DFT results

Crystal	Symmetry	System	Theory	Remark	Result
hydrogenated amorphous silicon carbonitride (a-SiCN:H, 21 at.% H, Si$_{46}$N$_{32}$C$_{26}$H$_{28}$ cell)	-	reaction Si-C + NH3 → Si-NH2 + H-C of one molecule with one Si-C bond, reaction at Si having 2 Si–N and 2 Si–C bonds, cleaving a representative 1.91 Å bond to C that is 4-fold coordinated by Si at 98°, 118° and 137° to the cleaved bond	r²SCAN+rVV10	the glass is a bond-switching model; this glass's gap and easiest reactions may be those of defects	zero-point contribution to the precursor-state energy (referenced to the gas-phase molecule and pristine glass) 0.07 eV; zero-point vibrational energy (ZPVE) correction to the saddle-point energy relative to the free molecule and the gas-free glass 0.00 eV
reaction Ru(C6H6)(chd)* → Ru(cyclo[CCHCHCHCHCH])(chd)* + H* on Ru(0001) precovered with 7.5 O per nm²	-	1.59 nm² cell, chd: 1,3-cyclohexadiene	harmonic transition-state theory on r²SCAN+rVV10//rev-vdW-DF2	the same calculation in rev-vdW-DF2 missed its lab check on clean surfaces' barriers; the barrier may be too high, as the path starts above the reactants' lowest state; any barrier to entering the layer is left out; may be too fast, as any rise to the separated fragments isn't counted	log10 of the reactive sticking probability at 300 °C, assuming no blocking by the layer 0.0
B-Nb$_2$O$_5$	C2/c	As-on-Nb substitution	r²SCAN with HSE06 band edges	the carriers may be the host's own; a charge may not be stable; a further charge may be stable	highest stable charge state 4 e
gaseous Ru(OMe)	-	name: methoxoruthenium	r²SCAN-D4//ωB97X-D3(BJ)	not checked against measurements	first vertical ionization energy 7.34 eV; adiabatic IE 7.25 eV
single Ru adatom on one layer of pseudomorphic Co on Rh(111)	-	-	DFT-PBEsol	it's partly embedded in the top layer; functionals disagree on its spin; the added element's arrangement is assumed	distance to the closest Co atom at the energetically most favorable site 2.22 Å; height above the topmost atom of the clean surface at the most stable adsorption site 0.65 Å; Bader charge in the ground-state adsorption site -0.10 e; absolute value of the Hirshfeld-projected spin moment on the adatom, most stable site 0.29 μB
amorphous InGaZnO$_4$ with 6.9 OH groups/nm²	-	O atom (in C3H8AlO2; bonded to H and Al) of the adsorbed product of the step O-AlMe(OiPr)* + H2O → O-Al(OH)(OiPr)* + CH4 (earlier: AlMe2(OiPr) monomer binds at O-H and loses Me as CH4), areal coverage of 0.86 per square nanometer	r²SCAN+rVV10	one small patch, and a learned potential made the glass; the surface is metastable, as it has a lower form; the product may have lower forms	d_O-H 0.95 Å; d_O-Al 1.70 Å; Δz above the uppermost heavy atom of the adsorbate-free surface 2.3 Å
reaction AsClBr(g) + e⁻ → AsCl⁻(g) + Br(g)	-	-	r²SCAN-D4//ωB97X-D3(BJ)	not checked against measurements	thermochemical threshold at 0 K 1.50 eV
SiHI$_2$* → SiHI* + I* on the Mo/Si-terminated (110) surface of tetragonal MoSi$_2$	-	-	harmonic transition-state theory on optB88-vdW//rev-vdW-DF2	the same calculation in rev-vdW-DF2 missed its lab check on barriers	base-10 logarithm of the forward reaction rate constant in s⁻¹ at 200 °C 10.9; base-10 logarithm of the forward reaction rate constant in s⁻¹ at 300 °C 11.2; base-10 logarithm of the forward reaction rate constant in s⁻¹ at 400 °C 11.5; 300 °C reverse rate constant per site at unit coverages, log10(k/s⁻¹) 11.8
the gas-phase dissociative ionization e⁻ + MoO2(acac)2 → MoO(acac)2 + O⁺ + 2 e⁻	-	acac: acetylacetonato	PBE0-D3(BJ)//ωB97X-D3(BJ)	not checked against measurements	thermochemical threshold at 0 K 19.08 eV
Si$_2$N$_2$O	-	primary knock-on oxygen atom, sinoite phase, lattice parameters c < b < a, knock-on atom bound to 2 Si, supercell of 200 atoms at 0 K, launched in the [0.31 -1 -0.4] direction, 80° from head-on toward a bonded neighbour, N atom 4.1 Å ahead and 0.8 Å off the launch line	r²SCAN molecular dynamics	this method missed its lab check in oxides; from the kinematics of one head-on collision with a free atom	E$_{min}$ of Xe ions to transfer E$_d$ (any surviving defect) 32.3 eV; knock-on threshold E$_{th}$ (incident electron energy, any stable defect) 84.2 keV
NiAl(110) (clean surface)	-	C atom (bonded to 3 H and C) of intact adsorbed EtSH, areal coverage of 1.08 per square nanometer	r²SCAN ΔSCF on r²SCAN+rVV10 geometries	not checked against measurements	initial-state part of the C 1s shift (relative to C bonded to 3 H and C in gaseous EtSH, after adding the adsorbate-free surface's work function) 1.26 eV
gaseous CH3Br	-	name: bromomethane	B2GP-PLYP-D3(BJ)//ωB97X-D3(BJ)	-	first vertical ionization energy 10.42 eV; adiabatic IE 10.32 eV